The 119Sn Mössbauer spectrum of YFe6Sn6 [P6/mmm] was studied in r²SCAN, where its average isomer shift relative to CaSnO3 or SnO2 equals 1.78 mm/s.
Within r²SCAN, the 119Sn Mössbauer spectrum of Cu6ZnFe2Sn3S12 [I-4] is found to have an average isomer shift relative to CaSnO3 or SnO2 of 1.74 mm/s.
Within r²SCAN, 119Sn Mössbauer spectroscopy of triclinic In6S19Sn8 [P1] is found to have an average isomer shift relative to CaSnO3 or SnO2 of 3.07 mm/s.
119Sn Mössbauer spectroscopy of orthorhombic Au4BiSn5 [Immm] was studied in r²SCAN, where its average isomer shift relative to CaSnO3 or SnO2 equals 2.46 mm/s.
Within r2SCAN+rVV10, 119Sn Mössbauer spectroscopy of monoclinic S6SiSn4 [Cc] is found to have an average isomer shift relative to CaSnO3 or SnO2 of 3.49 mm/s.
119Sn Mössbauer spectroscopy of orthorhombic Ca2Ni3Sn5 [Cmc21] was studied in r²SCAN, where its average isomer shift relative to CaSnO3 or SnO2 equals 1.98 mm/s.
119Sn Mössbauer spectroscopy of tetragonal PdSn8Sr2 [P4/mmm] was studied in r²SCAN, where its average isomer shift relative to CaSnO3 or SnO2 equals 2.55 mm/s.
The 119Sn Mössbauer spectrum of BaAlSn3 [I4mm] was studied in r²SCAN, where its average isomer shift relative to CaSnO3 or SnO2 equals 2.26 mm/s.
Within r²SCAN, 119Sn Mössbauer spectroscopy of orthorhombic Ca3Fe2Sn7 [Cmmm] is found to have an average isomer shift relative to CaSnO3 or SnO2 of 2.16 mm/s.
Within r²SCAN, the 119Sn Mössbauer spectrum of La3Rh4Sn13 [Pm-3n] is found to have an average isomer shift relative to CaSnO3 or SnO2 of 2.17 mm/s.
Within r²SCAN, 119Sn Mössbauer spectroscopy of orthorhombic Pt2Sn2Sr3 [Pbcm] is found to have an average isomer shift relative to CaSnO3 or SnO2 of 1.75 mm/s.
Within r²SCAN, 119Sn Mössbauer spectroscopy of monoclinic Ni7Sn8 [P2/m] is found to have an average isomer shift relative to CaSnO3 or SnO2 of 1.82 mm/s.